Calculated properties

| Crystal | Case | Functional | Remark | Initial-state Zn 1s binding-energy shift (relative to its element's mean in the defect-free film) [eV] | Initial-state Zn 1s binding-energy shift (relative to the same atom without the defect) [eV] |
|---|---|---|---|---|---|
| amorphous GaZnO_x (Ga/Zn = 2/1) | Zn atom (bonded to 4 O; 3.41 Å from the defect) at an O vacancy with one H 3.0 Å away (charge -1; as H on metal; the missing O was bonded to 2 Ga and 2 Zn; the metals nearest to the vacant site are Ga at 1.1 Å, Ga at 1.7 Å, Zn at 2.5 Å, Ga at 3.2 Å and Zn at 3.4 Å) | r2SCAN | not checked against measurements; a learned potential made the glass; metals trap two of the electrons; includes a lasting rearrangement of the glass; without the cell's charged background, about 0.2 eV higher per unit of positive charge; with the core hole its sign may differ | 0.06 | 0.08 |
| non-crystalline In–Ga–Zn oxide with [In]:[Ga]:[Zn] = 1:1:2 | Zn atom (neighbours O at 1.90, 2.01 and 2.07 Å; H at 1.68 Å; nearest metal Zn at 2.63 Å; 1.68 Å from the defect) at interstitial H (charge -1; as H on metal; nearest metals Zn at 1.7 Å, Zn at 1.8 Å, Zn at 2.8 Å, Zn at 3.0 Å and In at 3.0 Å) | r2SCAN | not checked against measurements; a learned potential made the glass; usually not the lowest form at this charge; without the cell's charged background, about 0.2 eV higher per unit of positive charge; with the core hole its sign may differ | -0.17 | -0.46 |
| non-crystalline In–Ga–Zn oxide with [In]:[Ga]:[Zn] = 1:3:2 | Zn atom (bonded to 4 O; 3.46 Å from the defect) at an O vacancy with one H 3.9 Å away (charge -1; as H on metal; the missing O was bonded to 2 Ga and 1 Zn; the metals nearest to the vacant site are Zn at 1.2 Å, Ga at 1.8 Å, Ga at 2.2 Å, Zn at 3.1 Å and Zn at 3.6 Å) | r2SCAN | not checked against measurements; a learned potential made the glass; metals trap two of the electrons, and in HSE06 such forms are almost never as stable as charge +1; includes a lasting rearrangement of the glass; without the cell's charged background, about 0.2 eV higher per unit of positive charge; with the core hole its sign may differ | -0.02 | 0.02 |
| non-crystalline InGaZnO4 | Zn atom (bonded to 4 O; 2.34 Å from the defect) at an O vacancy with one H 2.3 Å away (charge -1; as H on metal; the missing O was bonded to 1 In and 2 Ga; the metals nearest to the vacant site are Ga at 1.5 Å, Zn at 1.6 Å, Zn at 2.3 Å, Ga at 2.5 Å and Ga at 3.0 Å) | r2SCAN | not checked against measurements; a learned potential made the glass; metals trap two of the electrons, and in HSE06 such forms are almost never as stable as charge +1; without the cell's charged background, about 0.2 eV higher per unit of positive charge; with the core hole its sign may differ | 0.65 | 0.27 |